Simulation summary

Calculations on adsorbed CCHCH2CHCCHC on Pt(111) with optB88-vdW//rev-vdW-DF2 (remark: the same calculation in rev-vdW-DF2 missed its lab check) yield a formation energy referenced to gas-phase CH4 and H2 of 7.24 eV.
With harmonic transition-state theory on rev-vdW-DF2, we obtain for the reaction CH2C(O)CHC(CH)O* + O* → CHC(O)CHC(CH)O* + OH* on Ir(100) (remark: this method missed its lab check on barriers) a common logarithm of the rate constant of the forward reaction in s⁻¹ per site, at 200 °C and unit coverages of 1.9, a common logarithm of the rate constant of the forward reaction in s⁻¹ per site, at 300 °C and unit coverages of 3.9, a common logarithm of the rate constant of the forward reaction in s⁻¹ per site, at 400 °C and unit coverages of 5.2 and a log10 k_b (s⁻¹ per site, unit coverages) at 300 °C of 2.4.